Calculated properties

| formula | system | method | remark | result |
|---|---|---|---|---|
| the gas-phase reaction Zr(NEtMe)4 + NH3 → Zr(NH2)(NEtMe)3 + HNEtMe | - | transition-state theory on PBE0-D3(BJ) | not checked against measurements; the barrier from the reactants' complex may be much higher | base-10 logarithm of the per-molecule reaction rate in s⁻¹ at 200 °C and p(co-reactant) = 100 Pa 0.3; base-10 logarithm of the per-molecule reaction rate in s⁻¹ at 300 °C and p(co-reactant) = 100 Pa 0.6; base-10 logarithm of the per-molecule reaction rate in s⁻¹ at 400 °C and p(co-reactant) = 100 Pa 0.8 |
| the gas-phase reaction Co(MeCp)2 + NH3 → Co(MeCp)(NH2) + MeCpH | - | transition-state theory on ωB97M-V//PBE0-D3(BJ) | not checked against measurements; a ground state's spin is unsure; the products need a change of spin; the barrier from the reactants' complex may be much higher | base-10 logarithm of the per-molecule reaction rate in s⁻¹ at 200 °C and p(co-reactant) = 100 Pa -13.0; base-10 logarithm of the per-molecule reaction rate in s⁻¹ at 300 °C and p(co-reactant) = 100 Pa -10.4; base-10 logarithm of the per-molecule reaction rate in s⁻¹ at 400 °C and p(co-reactant) = 100 Pa -8.5 |
| the gas-phase reaction W(OtBu)6 + NH3 → W(NH2)(OtBu)5 + tBuOH | - | transition-state theory on ωB97M(2)//PBE0-D3(BJ) | not checked against measurements; the barrier from the reactants' complex may be much higher | base-10 logarithm of the per-molecule reaction rate in s⁻¹ at 200 °C and p(co-reactant) = 100 Pa -20.0; base-10 logarithm of the per-molecule reaction rate in s⁻¹ at 300 °C and p(co-reactant) = 100 Pa -16.3; base-10 logarithm of the per-molecule reaction rate in s⁻¹ at 400 °C and p(co-reactant) = 100 Pa -13.7 |
| gas-phase reaction MoF6 + H2O → MoF5(OH) + HF | - | transition-state theory on PBE0-D3(BJ) | not checked against measurements; the barrier from the reactants' complex may be much higher | base-10 logarithm of the per-molecule reaction rate in s⁻¹ at 200 °C and p(co-reactant) = 100 Pa -4.2; base-10 logarithm of the per-molecule reaction rate in s⁻¹ at 300 °C and p(co-reactant) = 100 Pa -3.0; base-10 logarithm of the per-molecule reaction rate in s⁻¹ at 400 °C and p(co-reactant) = 100 Pa -2.1 |
| the gas-phase reaction MoO2F2 + NH3 → MoO2F(NH2) + HF | - | transition-state theory on PBE0-D3(BJ) | not checked against measurements; the saddle lies below the separated products; the barrier from the reactants' complex may be much higher | base-10 logarithm of the per-molecule reaction rate in s⁻¹ at 200 °C and p(co-reactant) = 100 Pa -1.6; base-10 logarithm of the per-molecule reaction rate in s⁻¹ at 300 °C and p(co-reactant) = 100 Pa -0.8; base-10 logarithm of the per-molecule reaction rate in s⁻¹ at 400 °C and p(co-reactant) = 100 Pa -0.3 |
| gas-phase reaction Rh(dmap)3 + H2 → RhH(dmap)2 + Hdmap | dmap: 1-dimethylamino-2-propoxo | transition-state theory on ωB97M-V//PBE0-D3(BJ) | not checked against measurements; oxidative addition wasn't searched | base-10 logarithm of the per-molecule reaction rate in s⁻¹ at 200 °C and p(co-reactant) = 100 Pa -3.8; base-10 logarithm of the per-molecule reaction rate in s⁻¹ at 300 °C and p(co-reactant) = 100 Pa -2.4; base-10 logarithm of the per-molecule reaction rate in s⁻¹ at 400 °C and p(co-reactant) = 100 Pa -1.4 |
| gas-phase reaction AlMe2Cl + H2O → AlMe2(OH) + HCl | - | transition-state theory on ωB97M(2)//ωB97M-V | not checked against measurements; the saddle lies below the separated products; the reactants first form a complex; the barrier from the reactants' complex may be much higher | base-10 logarithm of the per-molecule reaction rate in s⁻¹ at 200 °C and p(co-reactant) = 100 Pa 2.1; base-10 logarithm of the per-molecule reaction rate in s⁻¹ at 300 °C and p(co-reactant) = 100 Pa 2.2; base-10 logarithm of the per-molecule reaction rate in s⁻¹ at 400 °C and p(co-reactant) = 100 Pa 2.3 |
| the gas-phase reaction Mg(NMe2)2 + NH3 → Mg(NH2)(NMe2) + HNMe2 | - | transition-state theory on ωB97M(2)//PBE0-D3(BJ) | not checked against measurements; the saddle lies below the separated products; the reactants first form a complex; the barrier from the reactants' complex may be much higher | base-10 logarithm of the per-molecule reaction rate in s⁻¹ at 400 °C and p(co-reactant) = 100 Pa 6.8 |
| the gas-phase reaction Ga(Me-amd)3 + H2O → Ga(OH)(Me-amd)2 + HMe-amd | Me-amd: N,N'-dimethylacetamidinato | transition-state theory on r2SCAN-D4//PBE0-D3(BJ) | not checked against measurements; the saddle lies below the separated products; the reactants first form a complex; the barrier from the reactants' complex may be much higher | base-10 logarithm of the per-molecule reaction rate in s⁻¹ at 200 °C and p(co-reactant) = 100 Pa 5.8; base-10 logarithm of the per-molecule reaction rate in s⁻¹ at 300 °C and p(co-reactant) = 100 Pa 4.9; base-10 logarithm of the per-molecule reaction rate in s⁻¹ at 400 °C and p(co-reactant) = 100 Pa 4.2 |
| gas-phase reaction Ru(dmap)3 + H2O → Ru(OH)(dmap)2 + Hdmap | dmap: 1-dimethylamino-2-propoxo | transition-state theory on ωB97M-V//PBE0-D3(BJ) | not checked against measurements; the saddle lies below the separated products; the reactants first form a complex; the barrier from the reactants' complex may be much higher | base-10 logarithm of the per-molecule reaction rate in s⁻¹ at 200 °C and p(co-reactant) = 100 Pa 3.9; base-10 logarithm of the per-molecule reaction rate in s⁻¹ at 300 °C and p(co-reactant) = 100 Pa 3.6; base-10 logarithm of the per-molecule reaction rate in s⁻¹ at 400 °C and p(co-reactant) = 100 Pa 3.4 |
| gas-phase reaction NbF5 + H2 → NbHF4 + HF | - | transition-state theory on PBE0-D3(BJ) | not checked against measurements; the saddle lies below the separated products | base-10 logarithm of the per-molecule reaction rate in s⁻¹ at 200 °C and p(co-reactant) = 100 Pa -11.3; base-10 logarithm of the per-molecule reaction rate in s⁻¹ at 300 °C and p(co-reactant) = 100 Pa -8.6; base-10 logarithm of the per-molecule reaction rate in s⁻¹ at 400 °C and p(co-reactant) = 100 Pa -6.7 |
| gas-phase reaction Zr(OEt)4 + HF → ZrF(OEt)3 + EtOH | - | transition-state theory on ωB97M(2)//PBE0-D3(BJ) | not checked against measurements; the reactants first form a complex; the barrier from the reactants' complex may be much higher | base-10 logarithm of the per-molecule reaction rate in s⁻¹ at 200 °C and p(co-reactant) = 100 Pa 6.8; base-10 logarithm of the per-molecule reaction rate in s⁻¹ at 300 °C and p(co-reactant) = 100 Pa 6.1; base-10 logarithm of the per-molecule reaction rate in s⁻¹ at 400 °C and p(co-reactant) = 100 Pa 5.6 |
| the gas-phase reaction VCp2 + H2O → VCp(OH) + CpH | - | transition-state theory on PBE0-D3(BJ) | not checked against measurements; the saddle lies below the separated products; the barrier from the reactants' complex may be much higher | base-10 logarithm of the per-molecule reaction rate in s⁻¹ at 200 °C and p(co-reactant) = 100 Pa -7.6; base-10 logarithm of the per-molecule reaction rate in s⁻¹ at 300 °C and p(co-reactant) = 100 Pa -5.6; base-10 logarithm of the per-molecule reaction rate in s⁻¹ at 400 °C and p(co-reactant) = 100 Pa -4.2 |
| gas-phase reaction TiBr4 + H2S → TiBr3(SH) + HBr | - | transition-state theory on CCSD(T)//PBE0-D3(BJ) | not checked against measurements; the barrier from the reactants' complex may be much higher | base-10 logarithm of the per-molecule reaction rate in s⁻¹ at 200 °C and p(co-reactant) = 100 Pa -7.2; base-10 logarithm of the per-molecule reaction rate in s⁻¹ at 300 °C and p(co-reactant) = 100 Pa -5.3; base-10 logarithm of the per-molecule reaction rate in s⁻¹ at 400 °C and p(co-reactant) = 100 Pa -4.0 |
| the gas-phase reaction SiMe3(OMe) + NH3 → SiMe3(NH2) + MeOH | - | transition-state theory on ωB97M(2)//PBE0-D3(BJ) | not checked against measurements; the barrier from the reactants' complex may be much higher | base-10 logarithm of the per-molecule reaction rate in s⁻¹ at 200 °C and p(co-reactant) = 100 Pa -14.4; base-10 logarithm of the per-molecule reaction rate in s⁻¹ at 300 °C and p(co-reactant) = 100 Pa -11.5; base-10 logarithm of the per-molecule reaction rate in s⁻¹ at 400 °C and p(co-reactant) = 100 Pa -9.4 |
| gas-phase reaction TiI4 + NH3 → TiI3(NH2) + HI | - | transition-state theory on r2SCAN-D4//PBE0-D3(BJ) | not checked against measurements; the saddle lies below the separated products; the barrier from the reactants' complex may be much higher | base-10 logarithm of the per-molecule reaction rate in s⁻¹ at 200 °C and p(co-reactant) = 100 Pa -2.1; base-10 logarithm of the per-molecule reaction rate in s⁻¹ at 300 °C and p(co-reactant) = 100 Pa -1.0; base-10 logarithm of the per-molecule reaction rate in s⁻¹ at 400 °C and p(co-reactant) = 100 Pa -0.3 |
| gas-phase reaction In(NMe2)3 + H2S → In(NMe2)2(SH) + HNMe2 | - | transition-state theory on r2SCAN-D4//ωB97M-V | not checked against measurements; the reactants first form a complex; the barrier from the reactants' complex may be much higher | base-10 logarithm of the per-molecule reaction rate in s⁻¹ at 200 °C and p(co-reactant) = 100 Pa 6.7; base-10 logarithm of the per-molecule reaction rate in s⁻¹ at 300 °C and p(co-reactant) = 100 Pa 5.9; base-10 logarithm of the per-molecule reaction rate in s⁻¹ at 400 °C and p(co-reactant) = 100 Pa 5.4 |
| gas-phase reaction SiH2I2 + NH3 → SiH2I(NH2) + HI | - | transition-state theory on PBE0-D3(BJ) | not checked against measurements; the saddle lies below the separated products; the barrier from the reactants' complex may be much higher | base-10 logarithm of the per-molecule reaction rate in s⁻¹ at 200 °C and p(co-reactant) = 100 Pa 1.7; base-10 logarithm of the per-molecule reaction rate in s⁻¹ at 300 °C and p(co-reactant) = 100 Pa 1.8; base-10 logarithm of the per-molecule reaction rate in s⁻¹ at 400 °C and p(co-reactant) = 100 Pa 2.0 |
| gas-phase reaction SiMe3(NC4H8) + NH3 → SiMe3(NH2) + pyrrolidine | NC4H8: pyrrolidino | transition-state theory on PBE0-D3(BJ) | not checked against measurements; the barrier from the reactants' complex may be much higher | base-10 logarithm of the per-molecule reaction rate in s⁻¹ at 200 °C and p(co-reactant) = 100 Pa -12.1; base-10 logarithm of the per-molecule reaction rate in s⁻¹ at 300 °C and p(co-reactant) = 100 Pa -9.6; base-10 logarithm of the per-molecule reaction rate in s⁻¹ at 400 °C and p(co-reactant) = 100 Pa -7.9 |
| gas-phase reaction La(OiPr)3 + H2O → La(OH)(OiPr)2 + iPrOH | - | transition-state theory on PBE0-D3(BJ) | not checked against measurements; the saddle lies below the separated products; the reactants first form a complex; the barrier from the reactants' complex may be much higher; at the collision or kT/h limit | base-10 logarithm of the per-molecule reaction rate in s⁻¹ at 400 °C and p(co-reactant) = 100 Pa 6.9 |
| gas-phase reaction Ge(NMe2)4 + HF → GeF(NMe2)3 + HNMe2 | - | transition-state theory on ωB97M(2)//PBE0-D3(BJ) | not checked against measurements; the reactants first form a complex; the barrier from the reactants' complex may be much higher | base-10 logarithm of the per-molecule reaction rate in s⁻¹ at 200 °C and p(co-reactant) = 100 Pa 2.7; base-10 logarithm of the per-molecule reaction rate in s⁻¹ at 300 °C and p(co-reactant) = 100 Pa 2.7; base-10 logarithm of the per-molecule reaction rate in s⁻¹ at 400 °C and p(co-reactant) = 100 Pa 2.7 |
| gas-phase reaction VOCl3 + NH3 → VOCl2(NH2) + HCl | - | transition-state theory on ωB97M(2)//PBE0-D3(BJ) | not checked against measurements; the barrier from the reactants' complex may be much higher | base-10 logarithm of the per-molecule reaction rate in s⁻¹ at 200 °C and p(co-reactant) = 100 Pa -6.4; base-10 logarithm of the per-molecule reaction rate in s⁻¹ at 300 °C and p(co-reactant) = 100 Pa -4.8; base-10 logarithm of the per-molecule reaction rate in s⁻¹ at 400 °C and p(co-reactant) = 100 Pa -3.6 |
| gas-phase reaction Pt(MeCp)Me3 + NH3 → PtMe3(NH2) + MeCpH | - | transition-state theory on PBE0-D3(BJ) | not checked against measurements; the saddle lies below the separated products; the barrier from the reactants' complex may be much higher | base-10 logarithm of the per-molecule reaction rate in s⁻¹ at 200 °C and p(co-reactant) = 100 Pa -10.5; base-10 logarithm of the per-molecule reaction rate in s⁻¹ at 300 °C and p(co-reactant) = 100 Pa -8.3; base-10 logarithm of the per-molecule reaction rate in s⁻¹ at 400 °C and p(co-reactant) = 100 Pa -6.8 |
| the gas-phase reaction Mo(NtBu)2(StBu)2 + SiH4 → Mo(NtBu)2H(StBu) + SiH3(StBu) | - | transition-state theory on PBE0-D3(BJ) | not checked against measurements | base-10 logarithm of the per-molecule reaction rate in s⁻¹ at 200 °C and p(co-reactant) = 100 Pa -6.6; base-10 logarithm of the per-molecule reaction rate in s⁻¹ at 300 °C and p(co-reactant) = 100 Pa -5.0; base-10 logarithm of the per-molecule reaction rate in s⁻¹ at 400 °C and p(co-reactant) = 100 Pa -3.9 |
| gas-phase reaction AlMe2(OiPr) + NH3 → AlMe2(NH2) + iPrOH | - | transition-state theory on ωB97M(2)//PBE0-D3(BJ) | not checked against measurements; the saddle lies below the separated products; the reactants first form a complex; the barrier from the reactants' complex may be much higher | base-10 logarithm of the per-molecule reaction rate in s⁻¹ at 200 °C and p(co-reactant) = 100 Pa 3.1; base-10 logarithm of the per-molecule reaction rate in s⁻¹ at 300 °C and p(co-reactant) = 100 Pa 3.7; base-10 logarithm of the per-molecule reaction rate in s⁻¹ at 400 °C and p(co-reactant) = 100 Pa 3.5 |
| gas-phase reaction BMe3 + H2O → BMe2(OH) + CH4 | - | transition-state theory on r2SCAN-D4//PBE0-D3(BJ) | not checked against measurements; the barrier from the reactants' complex may be much higher | base-10 logarithm of the per-molecule reaction rate in s⁻¹ at 200 °C and p(co-reactant) = 100 Pa -6.3; base-10 logarithm of the per-molecule reaction rate in s⁻¹ at 300 °C and p(co-reactant) = 100 Pa -4.8; base-10 logarithm of the per-molecule reaction rate in s⁻¹ at 400 °C and p(co-reactant) = 100 Pa -3.7 |
| gas-phase reaction Si2H6 + NH3 → SiH2(SiH3)(NH2) + H2 | - | transition-state theory on r2SCAN-D4//PBE0-D3(BJ) | not checked against measurements; the barrier from the reactants' complex may be much higher | base-10 logarithm of the per-molecule reaction rate in s⁻¹ at 200 °C and p(co-reactant) = 100 Pa -13.2; base-10 logarithm of the per-molecule reaction rate in s⁻¹ at 300 °C and p(co-reactant) = 100 Pa -10.3; base-10 logarithm of the per-molecule reaction rate in s⁻¹ at 400 °C and p(co-reactant) = 100 Pa -8.3 |
| the gas-phase reaction B(OtBu)3 + HF → BF(OtBu)2 + tBuOH | - | transition-state theory on PBE0-D3(BJ) | not checked against measurements; the barrier from the reactants' complex may be much higher | base-10 logarithm of the per-molecule reaction rate in s⁻¹ at 200 °C and p(co-reactant) = 100 Pa -4.5; base-10 logarithm of the per-molecule reaction rate in s⁻¹ at 300 °C and p(co-reactant) = 100 Pa -3.2; base-10 logarithm of the per-molecule reaction rate in s⁻¹ at 400 °C and p(co-reactant) = 100 Pa -2.3 |
| the gas-phase reaction GaEt3 + NH3 → GaEt2(NH2) + C2H6 | - | transition-state theory on PBE0-D3(BJ) | not checked against measurements; the barrier from the reactants' complex may be much higher | base-10 logarithm of the per-molecule reaction rate in s⁻¹ at 200 °C and p(co-reactant) = 100 Pa -3.9; base-10 logarithm of the per-molecule reaction rate in s⁻¹ at 300 °C and p(co-reactant) = 100 Pa -2.7; base-10 logarithm of the per-molecule reaction rate in s⁻¹ at 400 °C and p(co-reactant) = 100 Pa -1.9 |
| gas-phase reaction Sb(OiPr)3 + H2O → Sb(OH)(OiPr)2 + iPrOH | - | transition-state theory on ωB97M(2)//PBE0-D3(BJ) | not checked against measurements; the barrier from the reactants' complex may be much higher | base-10 logarithm of the per-molecule reaction rate in s⁻¹ at 200 °C and p(co-reactant) = 100 Pa -2.6; base-10 logarithm of the per-molecule reaction rate in s⁻¹ at 300 °C and p(co-reactant) = 100 Pa -1.9; base-10 logarithm of the per-molecule reaction rate in s⁻¹ at 400 °C and p(co-reactant) = 100 Pa -1.3 |
| gas-phase reaction Te(NEt2)2 + NH3 → Te(NH2)(NEt2) + HNEt2 | - | transition-state theory on ωB97M-V//PBE0-D3(BJ) | not checked against measurements; the barrier from the reactants' complex may be much higher | base-10 logarithm of the per-molecule reaction rate in s⁻¹ at 200 °C and p(co-reactant) = 100 Pa -6.6; base-10 logarithm of the per-molecule reaction rate in s⁻¹ at 300 °C and p(co-reactant) = 100 Pa -5.1; base-10 logarithm of the per-molecule reaction rate in s⁻¹ at 400 °C and p(co-reactant) = 100 Pa -4.0 |
| the gas-phase reaction PtMe2(cod) + NH3 → PtMe(NH2)(cod) + CH4 | cod: 1,5-cyclooctadiene | transition-state theory on r2SCAN-D4//PBE0-D3(BJ) | not checked against measurements; the barrier from the reactants' complex may be much higher | base-10 logarithm of the per-molecule reaction rate in s⁻¹ at 200 °C and p(co-reactant) = 100 Pa -13.8; base-10 logarithm of the per-molecule reaction rate in s⁻¹ at 300 °C and p(co-reactant) = 100 Pa -11.0; base-10 logarithm of the per-molecule reaction rate in s⁻¹ at 400 °C and p(co-reactant) = 100 Pa -9.0 |